Simulation summary

Crystal  Space group  System  measured  Theory  Remark  E_surf [J m-2]
aluminium  -  (111) surface plane, 6.9 Å thick layer  Al (Fm-3m): mean surface energy = 1.14 J/m² (in ultra high vacuum or helium)  WC  doubtful: it includes the strain energy of another functional's geometry  0.9
lithium fluoride  -  (001) surface plane, 5.9 Å thick layer  LiF (Fm-3m): surface energy = 0.34 J/m² (single crystal, solid-vapour)  DFT (PBE)  doubtful: it includes the strain energy of another functional's geometry  0.2
iron diantimonide  Pnnm, no. 58  (001) surface plane, 7.8 Å thick layer  -  DFT (PBE)  doubtful: it includes the strain energy of another functional's geometry  1.3
GaAlNP  P3m1, no. 156  (11-20) surface plane, 7.0 Å thick layer  -  DFT-LDA  doubtful: it includes the strain energy of another functional's geometry  0.6
CoCu  R-3m, no. 166  (11-20) surface plane, 5.0 Å thick layer  -  SevenNet-0 (machine-learned potential)  -  2.0
pyrite-type palladium diselenide  -  (010) surface plane, 6.4 Å thick layer  -  r2SCAN meta-GGA  -  0.2
LiInS2  R3m  (11-20) surface, 3.8 Å film  -  DFT (PBEsol)  -  0.3
HfZrNbN3  I4mm, no. 107  (110) surface plane, 8.9 Å thick layer  -  PET-OMat-S (machine-learned potential)  -  1.1
tetragonal gamma-lithium aluminium oxide  -  (001) surface plane, 4.7 Å thick layer  -  MACE-MPA-0 (machine-learned potential)  -  1.5
anti-rutile dititanium nitride  -  (001) surface plane, 7.6 Å thick layer  -  DFT (PBEsol)  doubtful: it includes the strain energy of another functional's geometry  3.1
ordered Sn0.5Ge0.5O2  P2_1/c, no. 14  (001) surface plane, 10.2 Å thick layer  -  SevenNet-0 (machine-learned potential)  -  1.2
HgGeNAs  P3m1, no. 156  (11-20) surface plane, 7.7 Å thick layer  -  TPSS  doubtful: it includes the strain energy of another functional's geometry  0.3
ordered Cd0.25Zn0.75O  Cm, no. 8  (010) surface plane, 6.6 Å thick layer  -  DFT (PBE)  doubtful: it includes the strain energy of another functional's geometry  0.9
HfSiC2  R3m  (11-20) surface, 9.9 Å film  -  DFT (PBE)  -  1.4
Al2CS  R3m, no. 160  (11-20) surface plane, 6.9 Å thick layer  -  DFT-LDA  doubtful: it includes the strain energy of another functional's geometry  1.4
BeFeNi2  P4/mmm, no. 123  (110) surface plane, 5.4 Å thick layer  -  DFT (PBE)  -  2.4
ordered MgS0.8Te0.2  I-4m2, no. 119  (100) surface plane, 6.2 Å thick layer  -  DFT-LDA  doubtful: it includes the strain energy of another functional's geometry  0.7
TiW4  C2/m, no. 12  (100) surface plane, 12.9 Å thick layer  -  DFT (PBE)  -  3.4
Cs2FI  P4/mbm, no. 127  (100) surface plane, 17.4 Å thick layer  -  r2SCAN meta-GGA  doubtful: it includes the strain energy of another functional's geometry  0.2
RuIrO4  Cmmm  (010) surface, 12.6 Å film  -  SevenNet-0 (machine-learned potential)  -  1.0
MgZn2Te3  P3m1  (11-20) surface, 8.7 Å film  -  SCAN  doubtful: it includes the strain energy of another functional's geometry  0.3
B20 manganese silicide  -  (001) surface plane, 6.7 Å thick layer  -  BLYP  doubtful: it includes the strain energy of another functional's geometry  1.4
Zn3S2Se  Imm2, no. 44  (100) surface plane, 5.7 Å thick layer  -  DFT-LDA  -  0.6
PdSeS  P2_1/c, no. 14  (001) surface plane, 5.8 Å thick layer  -  DFT (PBE)  doubtful: it includes the strain energy of another functional's geometry  0.3
orthorhombic NiGe  Pnma  (001) surface, 11.5 Å film  -  MACE-MPA-0 (machine-learned potential)  -  1.2
CuPt-ordered GaAs0.5Sb0.5  -  (11-20) surface plane, 8.3 Å thick layer  -  PET-OMAD-S (machine-learned potential)  -  0.5
Pd2Au  Cmcm, no. 63  (001) surface plane, 9.9 Å thick layer  -  MACE-MPA-0 (machine-learned potential)  -  1.4
L11 NiCu  -  (10-10) surface plane, 3.6 Å thick layer  -  EAM (force field)  -  1.9
ordered LiCl0.5Br0.5  P4/mmm, no. 123  (110) surface plane, 16.0 Å thick layer  -  TPSS  doubtful: it includes the strain energy of another functional's geometry  0.1
Nb2C  P-3m1  (10-10) surface, 10.8 Å film  -  MACE-MPA-0 (machine-learned potential)  -  2.7
Pd5Cu2  C2/m, no. 12  (100) surface plane, 5.5 Å thick layer  -  DFT-LDA  -  2.3
Pb3STe2  I4/mmm  (100) surface, 8.9 Å film  -  DFT (PBE)  doubtful: it includes the strain energy of another functional's geometry  0.1